DFT results

Compound; System; Method; Remark; Result
isolated slab with 8 metal-atom layers built from bulk P21/c ZrO2 in the (110) orientation; each face losing 1 O per 39 Å² and gaining 2 Cl for every O lost; r²SCAN+rVV10; not checked against measurements; "bond length averaged over cation layer 1 as counted from each of the two surfaces 2.170 angstrom; bond length averaged over cation layer 2 as counted from each of the two surfaces 2.164 angstrom; bond length averaged over cation layer 3 as counted from each of the two surfaces 2.138 angstrom; bond length averaged over cation layer 4 as counted from each of the two surfaces 2.142 angstrom"
slab model of the orthorhombic Pca21 HfO2 (101) surface (free-standing, 4 cation layers); bulk P ∥ c, clean slab; r²SCAN+rVV10; not checked against measurements; "average bond length d_avg in cation layer 1 counted from the face on the positive side of the polarization 2.059 angstrom; average bond length d_avg in cation layer 2 counted from the face on the positive side of the polarization 2.120 angstrom; average bond length d_avg in cation layer 3 counted from the face on the positive side of the polarization 2.110 angstrom; average bond length d_avg in cation layer 4 counted from the face on the positive side of the polarization 2.057 angstrom"
slab model of the orthorhombic Pca21 Hf0.5Zr0.5O2 (011) surface (free-standing, 12 cation layers); [001] polar axis, Hf and Zr on alternating atomic planes, coverage per 37 Å² of 1 OH⁻ (positive face) and 1 H⁺ (negative face); r²SCAN+rVV10; not checked against measurements; "average bond length d_avg in cation layer 1 counted from the face on the positive side of the polarization 2.083 angstrom; average bond length d_avg in cation layer 2 counted from the face on the positive side of the polarization 2.134 angstrom; average bond length d_avg in cation layer 3 counted from the face on the positive side of the polarization 2.143 angstrom; average bond length d_avg in cation layer 4 counted from the face on the positive side of the polarization 2.140 angstrom; average bond length d_avg in cation layer 5 counted from the face on the positive side of the polarization 2.140 angstrom; average bond length d_avg in cation layer 6 counted from the face on the positive side of the polarization 2.139 angstrom"